First-principles data

Task: estimate the r2SCAN+U result for Ag3 Cl6 I2 Pu1 (space group C2/m, #12).
Answer: formation energy from the elements -1.07 eV/atom

Task: estimate the r2SCAN+rVV10 result for C<sub>22</sub>H<sub>30</sub>FeO<sub>4</sub> (space group P-1, #2).
Answer: formation energy from the elements -0.21 eV/atom